First-principles data

Compound, Space group, Case, Method, Result
NiAs-type MoN, P63/mmc, +4.5% biaxial strain in the (0001) plane, GGA-PBE, "density of states within about 0.2 eV of the Fermi level 0.520 states/eV per atom; mean Fermi velocity 6.150 10⁵ m/s; energy relative to the unstrained cell 72.66 meV/atom; mean in-plane stress, positive in tension 23.72 GPa"
Ti2MnFe, P4/mmm, -, GGA-PBE, density of states within about 0.2 eV of the Fermi level 0.591 states/eV per atom; mean Fermi velocity 4.077 10⁵ m/s; spin polarisation near the Fermi level -41.80 %; largest spin moment on one atom 0.670 μB
gold silver antimonide Au3Ag3Sb2, P-6m2, -, LAK, density of states within about 0.2 eV of the Fermi level 0.277 states/eV per atom
Ti2IrCu, P4/mmm, -, GGA-PBEsol, density of states within about 0.2 eV of the Fermi level 0.891 states/eV per atom; mean Fermi velocity 2.140 10⁵ m/s
intermetallic CoCuAl2, P4/mmm, -, GGA-PBE, density of states within about 0.2 eV of the Fermi level 0.361 states/eV per atom; spin polarisation near the Fermi level 1.92 %; shear modulus (Hill average) 69.18 GPa; Young's modulus (Hill average) 178.4 GPa; elastic constant C11 202.6 GPa; elastic constant C12 103.2 GPa
WReS3Te, P3m1, -, PBE+D3(BJ), density of states within about 0.2 eV of the Fermi level 0.446 states/eV per atom; spin polarisation near the Fermi level 5.42 %; largest spin moment on one atom 0.232 μB
hafnium tungsten molybdenum nitride Hf2WMoN4, C2/m, uniaxial strain ε = +2.4% along [010], GGA-PBEsol, "density of states within about 0.2 eV of the Fermi level 0.258 states/eV per atom; energy relative to the unstrained cell 7.802 meV/atom; uniaxial stress, positive in tension 9.716 GPa"
intermetallic LiPd2Mg, Fm-3m, -, r²SCAN, density of states within about 0.2 eV of the Fermi level 0.173 states/eV per atom; mean Fermi velocity 11.48 10⁵ m/s; shear modulus (Hill average) 38.54 GPa; Young's modulus (Hill average) 101.5 GPa; elastic constant C11 124.7 GPa; elastic constant C12 76.25 GPa